DFT results

DFT-r2SCAN run on F12 H12 N3 Na1 Sn4 [P1, No. 1] finished: density = 3.38 g/cm³, energy above competing phases = 14 meV/atom, cohesive energy = 3.71 eV/atom
DFT-r2SCAN run on La5Ir2O12 [C2/m] finished: net magnetic moment = 0.00 μB/atom
DFT-r2SCAN run on Y3BiO7 (yttrium bismuth oxide) [P-1, No. 2], neutral O vacancy finished: change of the net moment by a vacancy = 0.00 μB
r2SCAN+U run on NiMo2O7 (nickel molybdenum oxide) [P21212, No. 18], element: Li finished: mean binding energy of Li in the voids = 3.11 eV, mean voltage on filling with Li = 3.11 V, swelling on filling with Li = -10.3 %, Li atoms taken up per formula unit = 1, energy above rivals once filled with Li = 108 meV per atom
DFT-r2SCAN run on anti-Ruddlesden-Popper Sr4Sb2O finished: calculated band gap = 1.35 eV
DFT-HSE06 run on Na4CuAgAs2 (sodium copper silver arsenide) [C2/m, No. 12] finished: calculated least direct gap = 1.32 eV, calculated band gap with spin-orbit coupling = 1.28 eV
DFT-r2SCAN run on Ta2Co3Si2 (tantalum cobalt silicide) [R3m, No. 160] finished: formation energy = -0.42 eV/atom
r2SCAN+rVV10 run on K3Sr5Sm4AsS11 [Pmma] finished: density = 4.11 g/cm³, energy above competing phases = 28 meV/atom
r2SCAN+U+rVV10 run on Al1 Gd1 Ge15 O48 Ti15 [R3, No. 146] finished: volume = 13.4 Å³/atom
DFT-r2SCAN run on LiSr4BiTe3 [Pmmn], (103) surface finished: surface energy = 0.50 J/m2
r2SCAN+rVV10 run on La1 N3 O1 Y3 [R3m, No. 160] finished: formation energy = -2.27 eV/atom
DFT-r2SCAN run on Ba5Ta4O14 [C2/m] finished: volume = 15.5 Å³/atom
DFT-r2SCAN run on intermetallic Mn2FePt5 [P4/mmm, No. 123] finished: density = 16.17 g/cm³, energy above competing phases = 12 meV/atom, cohesive energy = 5.46 eV/atom, states at Fermi level = 0.37 per eV per atom
DFT-r2SCAN run on intermetallic BaCu [P63/mmc, No. 194] finished: net magnetic moment = 0.00 μB/atom
r2SCAN+rVV10 run on LaRu2B2 (lanthanum ruthenium boride) [Fddd, No. 70] finished: net magnetic moment = 0.00 μB/atom
DFT-r2SCAN run on FeSc2S4 [Fd-3m] finished: largest atomic moment = 3.34 μB, magnetisation = 0.00 T